1. orthorhombic ScGaAlN3 [Imm2, #44], +2% (001) biaxial strain: DFT-PBE calculated band gap 1.79 eV
2. ScInO3 [R3c]: HSE03 calculated band gap 4.14 eV